crystal & symmetry & case & method & remark & result \\
\hline
CuGaO$_2$ & P3m1, #156 & under 4 GPa & PBE & - & mean Fermi velocity 1.245 10⁵ m/s; spin polarisation near the Fermi level -23.14 %; largest spin moment on one atom 0.105 μB \\
hexagonal close-packed Zn & - & +2% uniaxial deformation along [0001] & PBE & doubtful & mean Fermi velocity 14.58 10⁵ m/s; energy relative to the unstrained cell 1.964 meV/atom \\
Pb$_2$Al & I4/mmm, #139 & - & PBE & doubtful & mean Fermi velocity 9.008 10⁵ m/s \\
HfMoN$_2$ & P$\bar{3}$m1, #164 & +2.25% uniaxial deformation along [1$\bar{1}$00] & LDA & doubtful & mean Fermi velocity 3.290 10⁵ m/s \\
Re$_2$CoGa & Fm$\bar{3}$m, #225 & - & PBE & doubtful & mean Fermi velocity 2.342 10⁵ m/s \\
PdSb & P63/mmc & started as wurtzite & RPBE & doubtful & mean Fermi velocity 6.179 10⁵ m/s \\
Au$_2$NiAg & F$\bar{4}$3m, #216 & under 10 GPa & PBEsol & - & mean Fermi velocity 6.123 10⁵ m/s \\
Se & Pmma, #51 & - & r²SCAN+rVV10 & doubtful & mean Fermi velocity 10.23 10⁵ m/s \\